First-principles data

PBE run on Pb₃Zr₂O₇ [I4/mmm, #139] finished: hole mass (harmonic mean over directions) = 0.518 m_e
PW91 run on lithium gallate (LiGaO₂) [P4/mmm, #123], uniaxially strained by +0.8% along [001] finished: hole mass (harmonic mean over directions) = 1.169 m_e